According to PBEsol, the (100) face of GaPO₄ (space group I4̄) (9.9 Å thin film) has a mean nearest-neighbour (NN) spacing of 1.588 Å, a geometric slab thickness excluding atomic radii of 9.188 Å and a minimum interatomic distance of 1.461 Å.
At the LDA level, the (010) face of strontium calcium oxide Sr₃Ca₂O₅ (space group C2/m) (3.5 Å thin film) shows a mean nearest-neighbour (NN) spacing of 2.191 Å, a geometric slab thickness excluding atomic radii of 1.901 Å and a minimum interatomic distance of 2.131 Å.
At the r²SCAN level, the (112̄0) face of Hf₂ZrCN (space group R3m) (4.9 Å thin film) shows a mean nearest-neighbour (NN) spacing of 2.113 Å, a geometric slab thickness excluding atomic radii of 3.265 Å and a minimum interatomic distance of 1.990 Å.
According to PBE+D3(BJ), a two-dimensional crystal of HfSSe (space group P2/m) (number of layers: 2) has a mean nearest-neighbour (NN) spacing of 2.581 Å, a thickness between the outermost atoms of 9.238 Å and an average layer-to-layer distance of 5.983 Å.
According to PBE, the (112̄0) face of AuGaPAs (space group R3m) (5.8 Å thin film) has a mean nearest-neighbour (NN) spacing of 2.395 Å, a geometric slab thickness excluding atomic radii of 4.484 Å and a minimum interatomic distance of 2.317 Å.
At the PBE level, the (001) face of hafnium palladium silicide HfPdSi (space group Pnma) (11.4 Å thin film) shows a mean nearest-neighbour (NN) spacing of 2.578 Å, a geometric slab thickness excluding atomic radii of 9.985 Å and a minimum interatomic distance of 2.468 Å.
According to PBE, the (010) face of hafnium molybdenum phosphide HfMoP₂ (space group Imm2) (5.1 Å thin film) has a mean nearest-neighbour (NN) spacing of 2.449 Å, a geometric slab thickness excluding atomic radii of 3.473 Å and a minimum interatomic distance of 2.398 Å.
According to PBE, the (11-20) surface of In4AlP3As2 (space group R3m) (4.2 Å film) has a mean nearest-neighbour (NN) spacing of 2.483 Å, a geometric slab thickness excluding atomic radii of 2.917 Å and a minimum interatomic distance of 2.339 Å.
According to r²SCAN+D3(BJ), a two-dimensional crystal of indium gallium selenide InGaSe₂ (space group P3̄m1) (1-layer) has a mean nearest-neighbour (NN) spacing of 2.556 Å, a thickness between the outermost atoms of 5.074 Å and an a of 3.876 Å.
At the PBEsol level, the (010) face of Nb₂AsP (space group Imm2) (5.1 Å thin film) shows a mean nearest-neighbour (NN) spacing of 2.497 Å, a geometric slab thickness excluding atomic radii of 3.405 Å and a minimum interatomic distance of 2.444 Å.
According to PBE, the (010) surface of orthorhombic PtSi (space group Pnma) (5.5 Å film) has a mean nearest-neighbour (NN) spacing of 2.403 Å, a geometric slab thickness excluding atomic radii of 3.516 Å and a minimum interatomic distance of 2.389 Å.
According to PBEsol, the (112̄0) face of InAlNSb (space group P3m1) (7.7 Å thin film) has a mean nearest-neighbour (NN) spacing of 2.104 Å, a geometric slab thickness excluding atomic radii of 7.383 Å and a minimum interatomic distance of 1.798 Å.